Simulation summary

Task: estimate the transition-state theory on rev-vdW-DF2//r2SCAN+rVV10 (no better than guessing on published processes) result for the initial uptake of Mo(CO)6 after the inhibitor pyrrole (100 Pa; a full layer wherever it stays) on pair of bare Mo(110) and, as its reference, amorphous SiO2 with 4.1 OH/nm² (precursor partial pressure 10 Pa) (remark: this method missed its lab check on sticking probabilities; first steps on ideal surfaces, not a film's selectivity; one patch of a glass that a learned potential made; the slab has a lower form; this approach missed its lab check on selectivity; uptake on Mo(110) may be too low; uptake on SiO2 is rough).
Answer: log10(R_Mo(110)/R_SiO2) for uptake at 150 °C -2.1, log10(R_Mo(110)/R_SiO2) for uptake at 250 °C -2.3 and log10(R_Mo(110)/R_SiO2) for uptake at 350 °C -2.4